Calculated properties

formula & symmetry & case & theory & remark & result \\
\hline
CaLaY$_2$C$_8$ & Imma & - & DFT (r2SCAN) & - & formation energy -0.36 eV per atom \\
InAlPAs & P$\bar{4}$m2 & Ge replacing P, 1/8 substitution & DFT-LDA & - & theoretical widest gap near the Fermi level 0.658 eV; theoretical gap between filled and empty levels 0.000 eV \\
Cs$_2$AuBi & Cmcm & neutral antisite Au on the Cs sublattice, 32 atoms per supercell & DFT (r2SCAN) & - & largest shift of a host atom 1.222 Å \\
VCoGe (010) & Pnma & film 3.6 angstroms in thickness & hybrid DFT (HSE06) & - & work function 4.74 eV \\
La$_2$OSe$_2$ (100) & Cmc2$_1$ & film 6.2 angstroms in thickness & DFT (r2SCAN) & - & electron affinity 2.33 eV \\
BiGaO$_3$ & Pnma & - & DFT (PBEsol) & - & bulk modulus 177 GPa \\
Ta$_3$Mo$_3$C$_4$ & P4mm & neutral Ta vacancy (site 2 of 3), 40-atom cell, μ$_i$ = μ$_i$(pure element) & DFT (PBEsol) & - & formation energy 4.47 eV \\
Ta8Ni & I4/mmm & (110) surface, 20.2 Å film & DFT (PBEsol) & - & work function 4.93 eV \\
Cs$_2$CaCd$_2$S$_4$ (010) & C2/m & film 6.3 angstroms in thickness & DFT (PBEsol) & doubtful: the cell's symmetry or starting geometry may have kept it from a lower structure & ionization energy 3.66 eV \\
NiO2 & - & Cl substituting for O in a sheet, 1 in 24 & DFT (PBEsol) & doubtful & work function 6.69 eV \\
InAl5AsSb5 & P3m1 & Cd substituting for Al (site 1 of 5), 1 in 20 & AM05 & doubtful & theoretical widest gap near the Fermi level 0.353 eV \\
In$_2$AlGa$_5$Sb$_2$As$_6$ & Fmm2 & - & mBEEF & - & hole mass (harmonic mean over directions) 0.067 m_e; energy of mixing from InAl3SbAs3 and InGa3SbAs3 in the Pmm2 structure 4.800 meV/atom \\
Ca$_3$Zn$_2$Ga$_9$ & C2/m & Hg replacing Ga (12-fold site), 1/18 substitution & optB88-vdW & - & density of states within about 0.4 eV of the Fermi level 0.333 states/eV per atom \\
Sc4In2O & I4/mmm & (001) surface, 7.5 Å film & DFT (r2SCAN) & - & surface energy 0.78 J/m² \\
GaAlB$_2$P$_4$ (010) & Cm & film 3.5 angstroms in thickness & optB88-vdW & - & ionization energy 5.98 eV \\
La$_2$Rh$_2$In & P4/mbm & - & r2SCAN+SOC & - & density of states within about 0.4 eV of the Fermi level 0.601 states/eV per atom \\